Simulation summary

Formula & Symmetry & Method & Result \\
\hline
yttrium indium oxide YInO$_{3}$ & No. 194 & DFT-r2SCAN & electron mass (in the ab plane) 0.36 m_e; electron mass (along c) 0.38 m_e \\
ZnCoTe3O8 & C2 & r2SCAN+U & electron mass (at 3° from a) 1.7 m_e; electron mass (along b) 4.8 m_e; electron mass (at 3° from the normal to the ab plane) 31 m_e \\
sodium lithium manganese chloride NaLiMnCl$_{6}$ & No. 149 & r2SCAN+U & electron mass (in the ab plane) 6.4 m_e; electron mass (along c) 2.6 m_e \\
ordered Ba$_{0.25}$Sr$_{0.25}$Ca$_{0.5}$Te & No. 10 & r2SCAN+rVV10 & electron mass (at 13° from [10−1]) 0.38 m_e; electron mass (at 13° from [101]) 0.40 m_e; electron mass (along b) 0.41 m_e \\
Sr3ScP3 & P21/c & r2SCAN+rVV10 & electron mass (along b) 1.4 m_e; electron mass (at 8° from c) 1.8 m_e; electron mass (at 8° from the normal to the bc plane) 3.4 m_e \\
Y$_{5}$O$_{4}$F$_{7}$ & No. 41 & DFT-r2SCAN & electron mass (along c) 1.8 m_e; electron mass (along a) 2.1 m_e; electron mass (along b) 4.0 m_e \\
rubidium bismuth copper chloride RbBiCuCl$_{6}$ & No. 5 & r2SCAN+rVV10 & electron mass (at 13° from [101]) 4.5 m_e; electron mass (along b) 8.2 m_e; electron mass (at 13° from [10−1]) 14 m_e \\
C$_{12}$H$_{10}$Br$_{2}$N$_{2}$ & No. 14 & r2SCAN+rVV10 & electron mass (at 17° from [101]) 0.77 m_e; electron mass (along b) 1.1 m_e; electron mass (at 22° from [10−1]) 20 m_e \\
aluminum tin sulfide Al$_{2}$Sn$_{2}$S$_{5}$ & No. 33 & DFT-r2SCAN & electron mass (along b) 0.47 m_e; electron mass (along c) 0.54 m_e; electron mass (along a) 4.2 m_e \\
Rb3KW2S8 & P-3m1 & r2SCAN+rVV10 & electron mass (in the ab plane) 1.6 m_e; electron mass (along c) 4.7 m_e \\
C$_{18}$H$_{17}$N$_{3}$ & No. 2 & r2SCAN+rVV10 & electron mass (at 3° from [01−1]) 1.9 m_e; electron mass (at 11° from [011]) 36 m_e \\
Tb$_{2}$TeS$_{2}$ & No. 71 & r2SCAN+rVV10 & electron mass (along a) 0.21 m_e; electron mass (along c) 0.69 m_e; electron mass (along b) 1.3 m_e \\
lithium silver aluminum selenide LiAgAl$_{2}$Se$_{4}$ & No. 82 & DFT-r2SCAN & electron mass (in the ab plane) 0.22 m_e; electron mass (along c) 0.24 m_e \\
ordered KIn$_{0.5}$Ga$_{0.5}$F$_{3}$ & No. 148 & DFT-r2SCAN & electron mass (in the ab plane) 0.94 m_e; electron mass (along c) 1.6 m_e \\
Sr$_{2}$YGaCr$_{2}$O$_{7}$ & No. 46 & r2SCAN+U & electron mass (along a) 0.32 m_e; electron mass (along c) 0.90 m_e; electron mass (along b) 0.94 m_e \\
thallium plutonium selenide TlPuSe$_{2}$ & No. 166 & r2SCAN+rVV10 & electron mass (in the ab plane) 7.9 m_e \\
C$_{16}$H$_{22}$N$_{2}$O$_{20}$P$_{4}$Zn$_{3}$ & No. 2 & r2SCAN+rVV10 & electron mass (at 5° from [1−11]) 12 m_e; electron mass (at 11° from [111]) 25 m_e \\
Rb$_{3}$Al$_{2}$Bi$_{3}$ intermetallic & No. 63 & r2SCAN+rVV10 & electron mass (along c) 0.26 m_e; electron mass (along a) 0.81 m_e; electron mass (along b) 6.5 m_e \\
ordered Sr$_{0.5}$Ca$_{0.5}$CuO$_{2}$ & No. 139 & DFT-r2SCAN & electron mass (in the ab plane) 0.54 m_e; electron mass (along c) 4.9 m_e \\
calcite-type AlBO$_{3}$ & - & DFT-r2SCAN & electron mass (in the ab plane) 1.0 m_e; electron mass (along c) 1.1 m_e \\
cesium rubidium strontium fluoride CsRbSrF$_{4}$ & No. 107 & DFT-r2SCAN & electron mass (in the ab plane) 0.49 m_e; electron mass (along c) 0.59 m_e \\
PbSbO$_{2}$At & No. 63 & DFT-r2SCAN & electron mass (along a) 0.32 m_e; electron mass (along c) 0.35 m_e; electron mass (along b) 0.40 m_e \\
C$_{3}$H$_{19}$NNa$_{2}$O$_{12}$P$_{2}$ & No. 2 & r2SCAN+rVV10 & electron mass (at 13° from a) 0.73 m_e; electron mass (at 16° from [111]) 0.95 m_e; electron mass (at 13° from [01−1]) 1.6 m_e \\
MnAcGeO5 & C2/c, no. 15 & r2SCAN+U & electron mass (at 2° from c) 0.82 m_e; electron mass (along b) 2.8 m_e; electron mass (at 2° from the normal to the bc plane) 3.7 m_e \\
Ti$_{3}$O$_{5}$(SO$_{3}$) & No. 1 & r2SCAN+U & electron mass (at 20° from the normal to the ab plane) 2.0 m_e; electron mass (at 12° from [1−10]) 3.1 m_e; electron mass (at 16° from [110]) 7.7 m_e \\
K3CeU2Te6 & C2/m & r2SCAN+rVV10 & electron mass (along b) 7.8 m_e; electron mass (at 3° from the normal to the bc plane) 8.0 m_e; electron mass (at 3° from c) 10 m_e \\
BiMo$_{2}$O$_{7}$(O$_{3}$) & No. 11 & r2SCAN+rVV10 & electron mass (at 2° from [101]) 9.6 m_e; electron mass (at 3° from [10−1]) 30 m_e; electron mass (along b) 32 m_e \\
thallium scandium telluride TlScTe$_{2}$ & No. 194 & r2SCAN+rVV10 & electron mass (in the ab plane) 0.55 m_e; electron mass (along c) 4.2 m_e \\
Ca3Ta4O12F2 & R-3m & DFT-r2SCAN & electron mass (in the ab plane) 1.1 m_e; electron mass (along c) 0.68 m_e \\
ordered K$_{3}$OBr$_{0.5}$Cl$_{0.5}$ & No. 65 & r2SCAN+rVV10 & electron mass (along b) 0.41 m_e; electron mass (along a) 0.42 m_e; electron mass (along c) 0.42 m_e \\
Ti$_{4}$OTe$_{9}$I$_{4}$ & No. 15 & r2SCAN+rVV10 & electron mass (at 5° from c) 1.1 m_e; electron mass (at 5° from the normal to the bc plane) 5.0 m_e; electron mass (along b) 10 m_e \\
rubidium uranium ruthenium oxide Rb$_{2}$U$_{3}$RuO$_{12}$ & No. 166 & DFT-r2SCAN & electron mass (in the ab plane) 6.5 m_e; electron mass (along c) 1.9 m_e \\